We ran r2SCAN on a substitutional P impurity at the Sn site in ordered inverse spinel Zn2SnO4 [P4122, no. 91] and found that its QTAIM charge of the P atom with the defect in the +1 charge state is 3.64 e.
We ran r²SCAN on HSE06 geometries on the Hf-O pair (Hf(La)–O(i)) in A-La2O3 (charge 0, spin 1/2, about Cs symmetry, nucleus: La with 7 O at 2.33 to 2.92 Å, 5.27 Å from the atom with the most spin) (remark: this charge is never the stable one) and found that its spin density integrated over the atom's Voronoi cell is 0.000 electrons.